Q: What does r2SCAN give for NdBi2O4Cl (P4/mmm) (600 K)?
A: The median speed of heat-carrying phonons along the highest-κ direction is 1.9 km/s and the median phonon scattering time for heat-carrying modes in the direction of best heat conduction is 4.7 ps.